First-principles data

r²SCAN+rVV10 predicts that Pd2Se3 (Cmcm) has a linear strain along a (%) per 1% increase in volume of 0.02, a percent change in lattice parameter b per 1% change in volume of 0.77 and a percentage change in lattice constant c for a volume change of 1% of 0.21.
r²SCAN predicts that OsTe2 (Pnnm) has a linear strain along a (%) per 1% increase in volume of 0.41, a percent change in lattice parameter b per 1% change in volume of 0.29 and a percentage change in lattice constant c for a volume change of 1% of 0.30.
r²SCAN predicts that AlMn₃B₄ (Pmmm, no. 47) has a linear strain along a (%) per 1% increase in volume of 0.64, a percent change in lattice parameter b per 1% change in volume of 0.19 and a percentage change in lattice constant c for a volume change of 1% of 0.17.
r²SCAN gives norsethite barium magnesium carbonate (R3̄c, no. 167) a linear strain along a (%) per 1% increase in volume of 0.12 and a percentage change in lattice constant c for a volume change of 1% of 0.76.
r²SCAN predicts that TaLa₆O₁₂ (R3̄, no. 148) (remark: In frozen waves, with the same functional and other k-points, the mode nearest to the one at 70 cm⁻¹ lies at 86, so that frequency is doubtful) has a linear strain along a (%) per 1% increase in volume of 0.33 and a percentage change in lattice constant c for a volume change of 1% of 0.33.
r²SCAN+U predicts that columbite cobalt niobate has a linear strain along a (%) per 1% increase in volume of 0.32, a percent change in lattice parameter b per 1% change in volume of 0.41 and a percentage change in lattice constant c for a volume change of 1% of 0.27.
r²SCAN predicts that B19 PtV (Pmma, no. 51) has a linear strain along a (%) per 1% increase in volume of 0.34, a percent change in lattice parameter b per 1% change in volume of 0.34 and a percentage change in lattice constant c for a volume change of 1% of 0.33.
r²SCAN gives B33 NiHf a linear strain along a (%) per 1% increase in volume of 0.41, a percent change in lattice parameter b per 1% change in volume of 0.32 and a percentage change in lattice constant c for a volume change of 1% of 0.28.
r²SCAN predicts that ZrTiN (Pmmn) has a linear strain along a (%) per 1% increase in volume of 0.30, a percent change in lattice parameter b per 1% change in volume of 0.17 and a percentage change in lattice constant c for a volume change of 1% of 0.53.
r²SCAN+U gives Gd2Mo2O7 (I41/a) a linear strain along a (%) per 1% increase in volume of 0.33 and a percentage change in lattice constant c for a volume change of 1% of 0.34.
r²SCAN gives CaNb2O6 (Pbcn) a linear strain along a (%) per 1% increase in volume of 0.20, a percent change in lattice parameter b per 1% change in volume of 0.65 and a percentage change in lattice constant c for a volume change of 1% of 0.16.
r²SCAN predicts that Al₂CS (I4̄2d, no. 122) has a linear strain along a (%) per 1% increase in volume of 0.34 and a percentage change in lattice constant c for a volume change of 1% of 0.32.
r²SCAN predicts that Ru4Si3 (Pnma) has a linear strain along a (%) per 1% increase in volume of 0.46, a percent change in lattice parameter b per 1% change in volume of 0.08 and a percentage change in lattice constant c for a volume change of 1% of 0.46.
r²SCAN gives Ni₂LaAsN (Cmcm, no. 63) a linear strain along a (%) per 1% increase in volume of 0.28, a percent change in lattice parameter b per 1% change in volume of 0.38 and a percentage change in lattice constant c for a volume change of 1% of 0.33.
r²SCAN predicts that thenardite-type cadmium orthosilicate has a linear strain along a (%) per 1% increase in volume of 0.37, a percent change in lattice parameter b per 1% change in volume of 0.53 and a percentage change in lattice constant c for a volume change of 1% of 0.09.
r²SCAN gives GaInZnSeS₃ (P1, no. 1) a linear strain along a (%) per 1% increase in volume of 0.38, a percent change in lattice parameter b per 1% change in volume of 0.37 and a percentage change in lattice constant c for a volume change of 1% of 0.26.